La₂Pd₇PtAl₆ (space group Pm); AM05 (remark: doubtful: it includes the strain energy of another functional's geometry); energy of mixing from LaPt4Al3 and LaPd4Al3 in the R-3m structure: 6.239 meV/atom